Task: estimate the r2SCAN result for an iridium-on-silicon substitution in β-silicon nitride (space group P6_3/m).
Answer: nearest-neighbour distance dNN of Ir (neighbour: N), charge +2 1.84 angstrom, Ir displacement from the ideal lattice site, charge state +2 0.22 angstrom, nearest-neighbour distance dNN of Ir (neighbour: N), charge +1 1.84 angstrom, Ir displacement from the ideal lattice site, charge state +1 0.29 angstrom, nearest-neighbour distance dNN of Ir (neighbour: N), charge 0 1.88 angstrom and Ir displacement from the ideal lattice site, charge state 0 0.36 angstrom